First-principles data

Q: What does DFT-r2SCAN give for hexagonal TaCrPt₆ in P6̄m2 (remark: doubtful: two programs disagree under PBEsol)?
A: The net magnetic moment μ is 0.42 μ_B/atom.